When Fe5O4F8 (space group Cmmm) is calculated with r²SCAN+U, the volume is 11 Å³ per atom. We ran r2SCAN on Y6PdZn (space group I4/mmm) and found that its electrons per atom (filled shells, Y 4d) is 2.1, its band centre from the Fermi level (filled shells, Y 4d) is -1.24 eV, its electrons per atom (filled shells, Pd 4d) is 9.3, its band centre from the Fermi level (filled shells, Pd 4d) is -3.35 eV, its electrons per atom (filled shells, Zn 3d) is 9.9 and its band centre from the Fermi level (filled shells, Zn 3d) is -7.31 eV. We ran r2SCAN on Eu2SiN3 (space group Cmce) and found that its electrons per atom (filled shells, Eu 5d) is 1.2, its band centre from the Fermi level (filled shells, Eu 5d) is -3.09 eV, its electrons per atom (filled shells, Eu 4f) is 6.6, its band centre from the Fermi level (filled shells, Eu 4f) is -0.50 eV, its electrons per atom (filled shells, Si 3p) is 1.1 and its band centre from the Fermi level (filled shells, Si 3p) is -5.21 eV. We ran r2SCAN on La3Ir3Si (space group C2/m) and found that its states at the Fermi level is 0.50 per eV per atom.